{"compound": "amorphous InGaZnO4 (cooled at 270 K/ps)", "system": "O atom (bonded to 2 In and 1 Ga; 3.08 Å from the defect) at an O vacancy (charge 0; the missing O was bonded to 2 In, 1 Ga and 1 Zn; nearest metals Ga at 1.6 Å, In at 1.9 Å, Zn at 2.0 Å, In at 2.3 Å and In at 3.6 Å)", "method": "r2SCAN", "remark": "such values missed their lab check; a learned potential made the glass", "¹⁷O quadrupole coupling C_Q (eQV_zz/h) [MHz]": 3.87, "electric-field-gradient (EFG) asymmetry η": 0.39}
{"compound": "amorphous In-Ga-Zn oxide (In:Ga:Zn = 5:1:6)", "system": "O atom (bonded to 3 In and 1 Ga; 2.09 Å from the defect) at interstitial H (charge -1; as a hydroxyl; nearest metals Zn at 2.5 Å, In at 2.6 Å, In at 2.6 Å, Ga at 2.7 Å and Zn at 2.9 Å)", "method": "HSE06 on r2SCAN geometries", "remark": "such values missed their lab check; a learned potential made the glass; it may ionize in a larger cell; metals trap two of the electrons, and in HSE06 such forms are almost never as stable as charge +1; the sign means little, as η is near 1", "¹⁷O quadrupole coupling C_Q (eQV_zz/h) [MHz]": 1.86}
{"compound": "amorphous In-Ga-Zn oxide (In:Ga:Zn = 3:1:1)", "system": "O atom (bonded to 2 In and 1 Ga; to 3 In and 1 Ga without the defect; 2.03 Å from the defect) at an O vacancy (charge +2; the missing O was bonded to 2 In and 1 Ga; nearest metals Ga at 1.9 Å, In at 2.2 Å, In at 2.2 Å, In at 3.4 Å and In at 3.8 Å)", "method": "HSE06 on r2SCAN geometries", "remark": "such values missed their lab check; a learned potential made the glass; includes a lasting rearrangement of the glass", "¹⁷O quadrupole coupling C_Q (eQV_zz/h) [MHz]": 4.72}
{"compound": "amorphous oxide with a metal composition of In:Ga:Zn = 3:1:2", "system": "O atom (bonded to 1 In, 1 Ga and 2 Zn at 1.95 to 2.18 Å), defect-free, quenched sample 6", "method": "r2SCAN", "remark": "such values missed their lab check; a learned potential made the glass", "¹⁷O quadrupole coupling C_Q (eQV_zz/h) [MHz]": 0.75, "electric-field-gradient (EFG) asymmetry η": 0.72}
{"compound": "amorphous gallium-zinc oxide (1:1 Ga:Zn)", "system": "O atom (bonded to 2 Ga and 2 Zn at 1.85 to 2.12 Å), defect-free, quenched sample 2", "method": "r2SCAN", "remark": "such values missed their lab check; a learned potential made the glass", "¹⁷O quadrupole coupling C_Q (eQV_zz/h) [MHz]": 2.25, "electric-field-gradient (EFG) asymmetry η": 0.61}
{"compound": "amorphous Ga-Zn oxide (Ga:Zn = 1:2)", "system": "O atom (bonded to 2 Ga and 1 Zn; 3.49 Å from the defect) at an O vacancy (charge +2; the missing O was bonded to 1 Ga and 2 Zn; nearest metals Zn at 2.1 Å, Ga at 2.5 Å, Zn at 2.5 Å, Ga at 2.6 Å and Ga at 3.7 Å)", "method": "LAK on r2SCAN geometries", "remark": "such values missed their lab check; a learned potential made the glass", "¹⁷O quadrupole coupling C_Q (eQV_zz/h) [MHz]": 4.24}
{"compound": "amorphous oxide with a metal composition of In:Ga:Zn = 10:1:1", "system": "O atom (bonded to 3 In; to 4 In without the defect; 3.59 Å from the defect) at an O vacancy (charge 0; the missing O was bonded to 3 In; nearest metals In at 1.3 Å, In at 1.9 Å, In at 2.5 Å, In at 3.6 Å and In at 3.6 Å)", "method": "LAK on r2SCAN geometries", "remark": "such values missed their lab check; a learned potential made the glass; includes a lasting rearrangement of the glass", "¹⁷O quadrupole coupling C_Q (eQV_zz/h) [MHz]": 4.39}
{"compound": "amorphous gallium-zinc oxide (2:1 Ga:Zn)", "system": "O atom (bonded to 2 Ga and 1 Zn; to 3 Ga and 1 Zn without the defect; 2.71 Å from the defect) at interstitial H (charge -1; as H on metal; nearest metals Ga at 1.6 Å, Ga at 2.1 Å, Ga at 2.9 Å, Zn at 3.1 Å and Zn at 3.2 Å)", "method": "LAK on r2SCAN geometries", "remark": "such values missed their lab check; a learned potential made the glass; usually not the lowest form at this charge; includes a lasting rearrangement of the glass", "¹⁷O quadrupole coupling C_Q (eQV_zz/h) [MHz]": 2.70}
{"compound": "amorphous indium-zinc oxide (2:1 In:Zn)", "system": "O atom (bonded to 3 In and 1 Zn; 3.53 Å from the defect) at interstitial H (charge -1; as a hydroxyl; nearest metals In at 2.5 Å, In at 2.8 Å, In at 2.8 Å, In at 3.1 Å and In at 3.4 Å)", "method": "HSE06 on r2SCAN geometries", "remark": "such values missed their lab check; a learned potential made the glass; metals trap two of the electrons, and in HSE06 such forms are almost never as stable as charge +1; includes a lasting rearrangement of the glass; the sign means little, as η is near 1", "¹⁷O quadrupole coupling C_Q (eQV_zz/h) [MHz]": 1.64}
{"compound": "amorphous oxide with a metal composition of In:Ga:Zn = 2:2:1", "system": "O atom (bonded to 1 In, 1 Ga and 1 Zn; 3.82 Å from the defect) at interstitial H (charge -1; as H on metal; nearest metals Ga at 1.6 Å, In at 2.5 Å, Zn at 3.3 Å, Zn at 3.3 Å and In at 3.3 Å)", "method": "LAK on r2SCAN geometries", "remark": "such values missed their lab check; a learned potential made the glass; usually not the lowest form at this charge", "¹⁷O quadrupole coupling C_Q (eQV_zz/h) [MHz]": 4.19}
{"compound": "amorphous In-Ga-Zn oxide (In:Ga:Zn = 2:3:1)", "system": "O atom (bonded to 2 In and 2 Zn; 3.82 Å from the defect) at an O vacancy holding one H (charge +1; as H on metal; the missing O was bonded to 2 In, 1 Ga and 1 Zn; nearest metals Ga at 1.8 Å, In at 2.1 Å, Zn at 2.5 Å, In at 2.5 Å and In at 3.6 Å)", "method": "r2SCAN", "remark": "such values missed their lab check; a learned potential made the glass", "¹⁷O quadrupole coupling C_Q (eQV_zz/h) [MHz]": -1.49, "electric-field-gradient (EFG) asymmetry η": 0.28}
{"compound": "amorphous oxide with a metal composition of In:Ga:Zn = 5:1:3", "system": "O atom (neighbours Zn at 1.89 Å (which has 3 O), In at 2.18 Å (5 O), In at 2.27 Å (5 O), In at 2.27 Å (5 O); 2.61 Å from the defect) at an O vacancy (charge +2; the missing O was bonded to 2 In and 2 Zn; nearest metals Zn at 2.3 Å, In at 2.6 Å, Zn at 2.8 Å, In at 2.8 Å and Ga at 3.1 Å)", "method": "LAK on r2SCAN geometries", "remark": "such values missed their lab check; a learned potential made the glass; includes a lasting rearrangement of the glass", "¹⁷O quadrupole coupling C_Q (eQV_zz/h) [MHz]": -2.05, "electric-field-gradient (EFG) asymmetry η": 0.74}
{"compound": "amorphous In-Ga-Zn oxide (In:Ga:Zn = 2:1:1)", "system": "O atom (neighbours Zn at 1.93 Å (which has 4 O), In at 2.09 Å (4 O), In at 2.29 Å (5 O), Zn at 2.42 Å (5 O); 2.71 Å from the defect) at an O vacancy (charge +2; the missing O was bonded to 2 In and 1 Ga; nearest metals In at 2.2 Å, Ga at 2.7 Å, Zn at 2.7 Å, In at 2.7 Å and Zn at 3.0 Å)", "method": "LAK on r2SCAN geometries", "remark": "such values missed their lab check; a learned potential made the glass", "¹⁷O quadrupole coupling C_Q (eQV_zz/h) [MHz]": -5.17, "electric-field-gradient (EFG) asymmetry η": 0.78}
{"compound": "amorphous oxide with a metal composition of In:Ga:Zn = 1:1:2", "system": "O atom (bonded to 1 In, 1 Ga and 2 Zn; 2.77 Å from the defect) at an O vacancy (charge 0; the missing O was bonded to 1 In and 3 Zn; nearest metals In at 1.6 Å, Zn at 1.8 Å, Zn at 2.3 Å, Zn at 2.4 Å and Ga at 3.6 Å)", "method": "r2SCAN", "remark": "such values missed their lab check; a learned potential made the glass", "¹⁷O quadrupole coupling C_Q (eQV_zz/h) [MHz]": 3.58, "electric-field-gradient (EFG) asymmetry η": 0.20}
{"compound": "amorphous In-Zn oxide (In:Zn = 1:1)", "system": "O atom (bonded to 3 In and 1 Zn; 2.80 Å from the defect) at an O vacancy (charge 0; the missing O was bonded to 2 In and 2 Zn; nearest metals Zn at 1.6 Å, In at 2.0 Å, Zn at 2.1 Å, In at 2.3 Å and Zn at 3.4 Å)", "method": "LAK on r2SCAN geometries", "remark": "such values missed their lab check; a learned potential made the glass; it may ionize in a larger cell", "¹⁷O quadrupole coupling C_Q (eQV_zz/h) [MHz]": -2.62}
{"compound": "amorphous oxide with a metal composition of In:Ga:Zn = 1:3:6", "system": "O atom (bonded to 1 Ga and 2 Zn; to 2 Ga and 2 Zn without the defect; 3.11 Å from the defect) at interstitial H (charge -1; as a hydroxyl; nearest metals Ga at 2.4 Å, Zn at 2.5 Å, Zn at 2.6 Å, Zn at 2.7 Å and Ga at 2.9 Å)", "method": "r2SCAN", "remark": "such values missed their lab check; a learned potential made the glass; metals trap two of the electrons, and in HSE06 such forms are almost never as stable as charge +1; includes a lasting rearrangement of the glass", "¹⁷O quadrupole coupling C_Q (eQV_zz/h) [MHz]": 5.55, "electric-field-gradient (EFG) asymmetry η": 0.48}
{"compound": "amorphous indium-gallium oxide (1:5 In:Ga)", "system": "O atom (bonded to 3 Ga; 3.37 Å from the defect) at an O vacancy (charge +2; the missing O was bonded to 3 Ga; nearest metals Ga at 2.0 Å, Ga at 2.1 Å, Ga at 2.5 Å, In at 3.0 Å and Ga at 3.3 Å)", "method": "HSE06 on r2SCAN geometries", "remark": "such values missed their lab check; a learned potential made the glass", "¹⁷O quadrupole coupling C_Q (eQV_zz/h) [MHz]": 4.76}
{"compound": "amorphous indium-gallium oxide (1:1 In:Ga)", "system": "O atom (bonded to 1 In and 2 Ga at 1.86 to 2.14 Å), defect-free, quenched sample 1", "method": "r2SCAN with semicore states", "remark": "such values missed their lab check; a learned potential made the glass", "¹⁷O quadrupole coupling C_Q (eQV_zz/h) [MHz]": 4.46}
{"compound": "amorphous oxide with a metal composition of In:Ga:Zn = 1:4:1", "system": "O atom (bonded to 1 In and 2 Ga; 2.73 Å from the defect) at an O vacancy holding two H (charge 0; as two H on metals; the missing O was bonded to 1 In and 2 Ga; nearest metals Ga at 2.1 Å, Ga at 2.4 Å, In at 2.5 Å, Ga at 2.9 Å and Ga at 3.3 Å)", "method": "HSE06 on r2SCAN geometries", "remark": "such values missed their lab check; a learned potential made the glass", "¹⁷O quadrupole coupling C_Q (eQV_zz/h) [MHz]": 4.88}
{"compound": "amorphous oxide with a metal composition of In:Ga:Zn = 1:3:2", "system": "O atom (bonded to 2 Ga and 1 Zn; 3.38 Å from the defect) at interstitial H (charge +1; as a hydroxyl; nearest metals Ga at 2.5 Å, Zn at 2.6 Å, Zn at 2.6 Å, Zn at 2.7 Å and Zn at 2.7 Å)", "method": "HSE06 on r2SCAN geometries", "remark": "such values missed their lab check; a learned potential made the glass", "¹⁷O quadrupole coupling C_Q (eQV_zz/h) [MHz]": 5.52}
{"compound": "amorphous In-Ga oxide (In:Ga = 2:1)", "system": "O atom (bonded to 2 In and 1 Ga; 3.67 Å from the defect) at interstitial H (charge +1; as a hydroxyl; nearest metals Ga at 2.4 Å, In at 2.4 Å, Ga at 2.6 Å, Ga at 2.6 Å and In at 2.8 Å)", "method": "LAK on r2SCAN geometries", "remark": "such values missed their lab check; a learned potential made the glass; includes a lasting rearrangement of the glass", "¹⁷O quadrupole coupling C_Q (eQV_zz/h) [MHz]": 5.12}
{"compound": "amorphous indium-zinc oxide (1:5 In:Zn)", "system": "O atom (bonded to 2 In and 2 Zn; 3.11 Å from the defect) at an O vacancy holding one H (charge -1; as H on metal; the missing O was bonded to 3 In; nearest metals In at 2.1 Å, In at 2.1 Å, In at 2.3 Å, In at 3.5 Å and Zn at 3.5 Å)", "method": "r2SCAN", "remark": "such values missed their lab check; a learned potential made the glass; it may ionize in a larger cell; metals trap two of the electrons, and in HSE06 such forms are almost never as stable as charge +1; the sign means little, as η is near 1", "¹⁷O quadrupole coupling C_Q (eQV_zz/h) [MHz]": 1.62, "electric-field-gradient (EFG) asymmetry η": 0.98}
{"compound": "amorphous oxide with a metal composition of In:Ga:Zn = 2:1:3", "system": "O atom (bonded to 2 In and 2 Ga; 3.50 Å from the defect) at an O vacancy (charge 0; the missing O was bonded to 2 In, 1 Ga and 1 Zn; nearest metals In at 1.9 Å, In at 2.2 Å, Ga at 2.4 Å, Zn at 3.0 Å and Zn at 3.4 Å)", "method": "HSE06 on r2SCAN geometries", "remark": "such values missed their lab check; a learned potential made the glass; includes a lasting rearrangement of the glass; the sign means little, as η is near 1", "¹⁷O quadrupole coupling C_Q (eQV_zz/h) [MHz]": -1.57}
{"compound": "amorphous In₂O₃", "system": "O atom (bonded to 4 In; 2.99 Å from the defect) at an O vacancy (charge +2; the missing O was bonded to 3 In; nearest metals In at 2.5 Å, In at 2.9 Å, In at 3.2 Å, In at 3.6 Å and In at 3.8 Å)", "method": "LAK on r2SCAN geometries", "remark": "such values missed their lab check; a learned potential made the glass; includes a lasting rearrangement of the glass", "¹⁷O quadrupole coupling C_Q (eQV_zz/h) [MHz]": -1.82}
{"compound": "amorphous indium-zinc oxide (5:1 In:Zn)", "system": "O atom (bonded to 3 In and 1 Zn at 2.08 to 2.27 Å), defect-free, quenched sample 2", "method": "HSE06 on r2SCAN geometries", "remark": "such values missed their lab check; a learned potential made the glass", "¹⁷O quadrupole coupling C_Q (eQV_zz/h) [MHz]": -2.18}